1. a-InGaZnO4 model prepared by cooling at 270 K/ps, O atom (bonded to 2 In and 2 Ga; 2.96 Å from the defect) at interstitial H (charge -1; as H on metal; nearest metals Ga at 1.7 Å, In at 2.0 Å, In at 2.7 Å, Ga at 3.1 Å and Ga at 3.1 Å): LAK on r²SCAN geometries (remark: such values missed their lab check; a learned potential made the glass; usually not the lowest form at this charge) quadrupole coupling C_Q of ¹⁷O 1.25 MHz